Calculated properties

Compound; Case; Functional; Remark; Result
wurtzite GaN co-doped with Mg (12.5% of cation sites) and W (4.17% of cation sites); stress-free, one quasi-random Ga40Mg6W2N48 cell, single domain; DFT-LDA; not checked against measurements; "stiffness coefficient C11 321 GPa; stiffness coefficient C12 131 GPa; stiffness coefficient C13 101 GPa; stiffness coefficient C33 327 GPa; stiffness coefficient C44 84 GPa"
polar orthorhombic (Pca21) Hf₀.₂₅Zr₀.₇₅O₂ with Ba on 3.12% of the cation sites and compensating vacancies on 1.56% of the O sites; stress-free, one quasi-random Zr24Hf7BaO63 cell, single domain, axis 1 the long one and 3 along the polarization as counted from fluorite; DFT (PBEsol); not checked against measurements; "stiffness coefficient C11 350 GPa; stiffness coefficient C22 344 GPa; stiffness coefficient C33 346 GPa; stiffness coefficient C23 115 GPa; stiffness coefficient C13 107 GPa; stiffness coefficient C12 134 GPa"
Ga- and V-codoped o-HfO₂ (Pca2₁), Ga at 9.38% and V at 9.38% of the cation sublattice; stress-free, one quasi-random Hf26Ga3V3O64 cell, single domain, axis 1 the long one and 3 along the polarization as counted from fluorite; DFT-LDA; not checked against measurements; "stiffness coefficient C11 322 GPa; stiffness coefficient C22 376 GPa; stiffness coefficient C33 373 GPa; stiffness coefficient C23 134 GPa; stiffness coefficient C13 106 GPa; stiffness coefficient C12 141 GPa"
wurtzite Al₀.₆₇Sc₀.₃₃N co-doped with Ca (4.17% of cation sites) and Hf (4.17% of cation sites); stress-free, one quasi-random Al28Sc16Hf2Ca2N48 cell, single domain; DFT (PBEsol); not checked against measurements; "stiffness coefficient C11 271 GPa; stiffness coefficient C12 147 GPa; stiffness coefficient C13 132 GPa; stiffness coefficient C33 165 GPa; stiffness coefficient C44 92 GPa"
Ca-substituted wurtzite Zn₀.₆₇Mg₀.₃₃O (16.7% cation-site substitution); stress-free, one quasi-random Zn24Mg16Ca8O48 cell, single domain; DFT-LDA; not checked against measurements; "stiffness coefficient C11 187 GPa; stiffness coefficient C12 119 GPa; stiffness coefficient C13 108 GPa; stiffness coefficient C33 138 GPa; stiffness coefficient C44 41 GPa"
polar orthorhombic (Pca21) Hf₀.₅Zr₀.₅O₂ with Ba on 6.25% of the cation sites and compensating vacancies on 3.12% of the O sites; (001) film at 0% biaxial strain, one quasi-random Hf15Zr15Ba2O62 cell, single domain, axis 1 the long one and 3 along the polarization as counted from fluorite; DFT-LDA; not checked against measurements; "stiffness coefficient C11 371 GPa; stiffness coefficient C22 328 GPa; stiffness coefficient C33 333 GPa; stiffness coefficient C23 109 GPa; stiffness coefficient C13 118 GPa; stiffness coefficient C12 143 GPa"
Cd-substituted wurtzite ZnO (8.33% cation-site substitution); (0001) film at +3% biaxial strain, one quasi-random Zn44Cd4O48 cell, single domain; DFT (PBEsol); "not checked against measurements; the gap is narrow, which makes responses unsure"; "stiffness coefficient C11 186 GPa; stiffness coefficient C12 105 GPa; stiffness coefficient C13 97 GPa; stiffness coefficient C33 149 GPa; stiffness coefficient C44 39 GPa"
Y/Cl co-substituted polar orthorhombic ZrO₂, Y at 3.12% of the cation sublattice and Cl at 1.56% of the anion sublattice; stress-free, one quasi-random Zr31YO63Cl cell, single domain, axis 1 the long one and 3 along the polarization as counted from fluorite; hybrid DFT (HSE06); not checked against measurements; "stiffness coefficient C11 334 GPa; stiffness coefficient C22 383 GPa; stiffness coefficient C33 377 GPa; stiffness coefficient C23 123 GPa; stiffness coefficient C13 91 GPa; stiffness coefficient C12 127 GPa"
Ba- and W-codoped o-Hf₀.₅Zr₀.₅O₂ (Pca2₁), Ba at 6.25% and W at 6.25% of the cation sublattice; stress-free, one quasi-random Hf14Zr14Ba2W2O64 cell, single domain, axis 1 the long one and 3 along the polarization as counted from fluorite; DFT (PBEsol); not checked against measurements; "stiffness coefficient C11 274 GPa; stiffness coefficient C22 335 GPa; stiffness coefficient C33 328 GPa; stiffness coefficient C23 124 GPa; stiffness coefficient C13 93 GPa; stiffness coefficient C12 116 GPa"
polar orthorhombic (Pca21) HfO2 with Sr on 6.25% of the cation sites and Ta on 12.5% of the cation sites; stress-free, one quasi-random Hf26Ta4Sr2O64 cell, single domain, axis 1 the long one and 3 along the polarization as counted from fluorite; DFT (PBEsol); not checked against measurements; "stiffness coefficient C11 332 GPa; stiffness coefficient C22 371 GPa; stiffness coefficient C33 378 GPa; stiffness coefficient C23 130 GPa; stiffness coefficient C13 110 GPa; stiffness coefficient C12 133 GPa"
ZrO₂ (polar orthorhombic, Pca2_1) with Sr on 3.12% of cation sites and O-site vacancies of which 1.56% of O sites are compensating and 1.56% uncompensated; stress-free, one quasi-random Zr31SrO62 cell, single domain, axis 1 the long one and 3 along the polarization as counted from fluorite; hybrid DFT (HSE06); not checked against measurements; "stiffness coefficient C11 333 GPa; stiffness coefficient C22 372 GPa; stiffness coefficient C33 371 GPa; stiffness coefficient C23 123 GPa; stiffness coefficient C13 100 GPa; stiffness coefficient C12 129 GPa"
wurtzite ZnO co-doped with Na (16.7% of cation sites) and In (16.7% of cation sites); stress-free, one quasi-random Zn32Na8In8O48 cell, single domain; hybrid DFT (HSE06); not checked against measurements; "stiffness coefficient C11 158 GPa; stiffness coefficient C12 91 GPa; stiffness coefficient C13 78 GPa; stiffness coefficient C33 136 GPa; stiffness coefficient C44 35 GPa"
Hf/C co-substituted wurtzite Al₀.₆₇Sc₀.₃₃N (8.33% of cation sites Hf, 8.33% of anion sites C); stress-free, one quasi-random Al28Sc16Hf4C4N44 cell, single domain; DFT-LDA; not checked against measurements; "stiffness coefficient C11 298 GPa; stiffness coefficient C12 171 GPa; stiffness coefficient C13 142 GPa; stiffness coefficient C33 160 GPa; stiffness coefficient C44 112 GPa"
Hf₀.₅Zr₀.₅O₂ in the polar orthorhombic Pca2_1 structure with Gd replacing 6.25% and Ti replacing 3.12% of the cations, charge-balanced by vacancies on 1.56% of the O sites; stress-free, one quasi-random Zr15Hf14Gd2TiO63 cell, single domain, axis 1 the long one and 3 along the polarization as counted from fluorite; DFT (r2SCAN); not checked against measurements; "stiffness coefficient C11 323 GPa; stiffness coefficient C22 380 GPa; stiffness coefficient C33 382 GPa; stiffness coefficient C23 125 GPa; stiffness coefficient C13 100 GPa; stiffness coefficient C12 127 GPa"
polar orthorhombic (Pca21) Hf0.5Zr0.5O2 with Ca on 3.12% of the cation sites, compensating vacancies on 1.56% of the O sites and uncompensated vacancies on 1.56% of the O sites; stress-free, one quasi-random Zr16Hf15CaO62 cell, single domain, axis 1 the long one and 3 along the polarization as counted from fluorite; hybrid DFT (HSE06); not checked against measurements; "stiffness coefficient C11 343 GPa; stiffness coefficient C22 401 GPa; stiffness coefficient C33 395 GPa; stiffness coefficient C23 131 GPa; stiffness coefficient C13 104 GPa; stiffness coefficient C12 136 GPa"
HfO₂ (polar orthorhombic, Pca2_1) with Ca on 3.12% of cation sites and O-site vacancies of which 1.56% of O sites are compensating and 1.56% uncompensated; stress-free, one quasi-random Hf31CaO62 cell, single domain, axis 1 the long one and 3 along the polarization as counted from fluorite; DFT-LDA; not checked against measurements; "stiffness coefficient C11 406 GPa; stiffness coefficient C22 391 GPa; stiffness coefficient C33 383 GPa; stiffness coefficient C23 135 GPa; stiffness coefficient C13 135 GPa; stiffness coefficient C12 167 GPa"
HfO₂ (polar orthorhombic, Pca2_1) with Ca on 3.12% of cation sites and O-site vacancies of which 1.56% of O sites are compensating and 3.12% uncompensated; stress-free, one quasi-random Hf31CaO61 cell, single domain, axis 1 the long one and 3 along the polarization as counted from fluorite; r2SCAN+rVV10; not checked against measurements; "stiffness coefficient C11 379 GPa; stiffness coefficient C22 384 GPa; stiffness coefficient C33 377 GPa; stiffness coefficient C23 129 GPa; stiffness coefficient C13 118 GPa; stiffness coefficient C12 151 GPa"
polar orthorhombic (Pca21) HfO2 with Lu on 6.25% of the cation sites and compensating vacancies on 1.56% of the O sites; (111) film at +2% biaxial strain, one quasi-random Hf30Lu2O63 cell, single domain, axis 1 the long one and 3 along the polarization as counted from fluorite; r2SCAN+rVV10; not checked against measurements; "stiffness coefficient C11 314 GPa; stiffness coefficient C22 383 GPa; stiffness coefficient C33 384 GPa; stiffness coefficient C23 116 GPa; stiffness coefficient C13 84 GPa; stiffness coefficient C12 114 GPa"